Task: estimate the BEEF-vdW result for Ga2Al4N5P (P3m1).
Answer: density of states within about 0.4 eV of the Fermi level 0.047 states/eV per atom

Q: What does optB86b-vdW give for monoclinic HfNbTi₂C₄ (P2/m, monoclinic)?
A: The volume is 11.0 Å³/atom.

Task: estimate the DFT-r2SCAN result for tetragonal CaSiP₂ (I-42d, tetragonal).
Answer: mean electronic relative permittivity 8.641 and long-wavelength refractive index (mean over directions) 2.939

Task: estimate the DFT-PBEsol result for orthorhombic InGa₂AlSb₄ (Amm2, orthorhombic).
Answer: bulk modulus 49 GPa

Q: What does DFT-r2SCAN give for rhombohedral Pb₄SSe₂Te (R3m, rhombohedral) (remark: without LO-TO splitting)?
A: The top optical phonon is 233 cm-1.

Task: estimate the DFT-r2SCAN result for trigonal PdNiAgIn₂ (P3m1, trigonal) (at 4 GPa).
Answer: calculated band gap 0.00 eV

Q: What does DFT-PBEsol give for rhombohedral Ti₆VMoC₄ (R3m, rhombohedral)?
A: The bulk modulus is 169 GPa.

Q: What does DFT-r2SCAN give for LuYTa2O8 (P2) (on the lattice of LaYTa2O8)?
A: The calculated band gap is 4.63 eV.